First-principles data

At the HISS + transition-state theory with r2SCAN prefactors level, interstitial H$_2$ in amorphous In-Zn-O (In:Zn = 1:1) (mean over sites beside voids) (remark: a learned potential made the glass; not checked against measurements) shows a log10 of the lowest-barrier hop rate per second for H$_2$ migration, charge 0, at 100 °C of -2.6, a log10 of the lowest-barrier hop rate per second for H$_2$ migration, charge 0, at 250 °C of 1.7 and a log10 of the lowest-barrier hop rate per second for H$_2$ migration, charge 0, at 400 °C of 4.0. According to HSE06 + transition-state theory with r2SCAN prefactors, interstitial H in amorphous InGaZnO4 of low density (5.24 g/cm³) (mean over sites) (remark: a learned potential made the glass; not checked against measurements; in r2SCAN it would probably ionise first at some sites) has a log10 rate constant (s⁻¹) at 100 °C for M–H → M′–H transfer over the lowest barrier, q = -1 of 3.5, a log10 rate constant (s⁻¹) at 250 °C for M–H → M′–H transfer over the lowest barrier, q = -1 of 6.2 and a log10 rate constant (s⁻¹) at 400 °C for M–H → M′–H transfer over the lowest barrier, q = -1 of 7.7. According to DD-PBE0 + transition-state theory with r2SCAN prefactors, interstitial H$_2$ in amorphous Ga-Zn-O (Ga:Zn = 1:5) (mean over sites beside voids) (remark: a learned potential made the glass; not checked against measurements) has a log10 hop frequency per second over the lowest barrier taking H$_2$ to one H bonded to a metal plus a hydroxyl, charge 0, 100 °C of 5.3, a log10 hop frequency per second over the lowest barrier taking H$_2$ to one H bonded to a metal plus a hydroxyl, charge 0, 250 °C of 7.2 and a log10 hop frequency per second over the lowest barrier taking H$_2$ to one H bonded to a metal plus a hydroxyl, charge 0, 400 °C of 8.2. At the HSE06 + transition-state theory with r2SCAN prefactors level, an interstitial H2 molecule in amorphous In-Zn oxide (In:Zn = 1:5) (mean over sites beside voids) (remark: a learned potential made the glass; not checked against measurements) shows a log10 hop frequency per second over the lowest barrier taking H$_2$ to one H bonded to a metal plus a hydroxyl, charge 0, 100 °C of 6.4, a log10 hop frequency per second over the lowest barrier taking H$_2$ to one H bonded to a metal plus a hydroxyl, charge 0, 250 °C of 8.0 and a log10 hop frequency per second over the lowest barrier taking H$_2$ to one H bonded to a metal plus a hydroxyl, charge 0, 400 °C of 8.9. According to HISS + transition-state theory with r2SCAN prefactors, interstitial H in amorphous In-Ga-Zn oxide (In:Ga:Zn = 1:2:1) (mean over sites) (remark: a learned potential made the glass; not checked against measurements; only 14 of 32 sites gave a value; in r2SCAN it would probably ionise first at some sites; a larger cell would probably lower r2SCAN's barrier at some sites) has a lg(k/s⁻¹) at 100 °C of the lowest-barrier reaction turning metal-bound H into hydroxyl, q = -1 of -4.2, a lg(k/s⁻¹) at 250 °C of the lowest-barrier reaction turning metal-bound H into hydroxyl, q = -1 of 0.7 and a lg(k/s⁻¹) at 400 °C of the lowest-barrier reaction turning metal-bound H into hydroxyl, q = -1 of 3.5. According to HSE06 (relaxed in HSE06) + transition-state theory with r2SCAN prefactors, interstitial H$_2$ in amorphous Ga-Zn-O (Ga:Zn = 5:1) (mean over sites beside voids) (remark: a learned potential made the glass; not checked against measurements) has a log10 of the lowest-barrier hop rate per second for H$_2$ migration, charge 0, at 100 °C of -0.3, a log10 of the lowest-barrier hop rate per second for H$_2$ migration, charge 0, at 250 °C of 3.3 and a log10 of the lowest-barrier hop rate per second for H$_2$ migration, charge 0, at 400 °C of 5.3. At the DD-PBE0 + transition-state theory with r2SCAN prefactors level, an O vacancy in amorphous In-Ga oxide (In:Ga = 1:2) (mean over sites) (remark: a learned potential made the glass; not checked against measurements; only 15 of 32 sites gave a value; in r2SCAN it would probably ionise first at most sites; a larger cell would probably lower r2SCAN's barrier at most sites) shows a log10 of the vacancy hop rate (s⁻¹), lowest-barrier hop, charge state 0, 100 °C of -9.6, a log10 of the vacancy hop rate (s⁻¹), lowest-barrier hop, charge state 0, 250 °C of -3.0 and a log10 of the vacancy hop rate (s⁻¹), lowest-barrier hop, charge state 0, 400 °C of 0.7. At the DD-PBE0 + transition-state theory with r2SCAN prefactors level, an O vacancy holding two H in amorphous In-Ga oxide (In:Ga = 1:5) (mean over sites) (remark: a learned potential made the glass; not checked against measurements) shows a lg of the lowest-barrier 2 metal–H → metal–H + hydroxyl rate in s⁻¹, 0 charge state, 100 °C of -2.4, a lg of the lowest-barrier 2 metal–H → metal–H + hydroxyl rate in s⁻¹, 0 charge state, 250 °C of 2.0 and a lg of the lowest-barrier 2 metal–H → metal–H + hydroxyl rate in s⁻¹, 0 charge state, 400 °C of 4.5.